Computed values

We ran DFT (PBEsol) on Hg4 Ta13 Ti3 (Pmm2, no. 25) and found that its average volume per atom is 17.9 Å³ per atom.
We ran r2SCAN meta-GGA on Ni2 P1 Si1 (Pbcm, no. 57) and found that its average volume per atom is 12.4 Å³ per atom.